Within PBEsol ΔSCF on r2SCAN+rVV10 geometries, a C atom (bonded to H and 2 O) of intact adsorbed HCOOH on dried amorphous SiO2, with strained, exposed Si and 1.4 free OH per nm² (coverage 0.69 per nm²) (remark: its lab check passed, but had no case like this; one small patch, and a learned potential made the glass; the surface is metastable, as it has a lower form; at best metastable, as a reacted form is lower; less sure, as electrons probably drifted into a level that the hole pulls down) is found to have a C 1s binding energy (referenced to the vacuum level of the adsorbate-free surface, calibrated to one measured line) of 296.14 eV.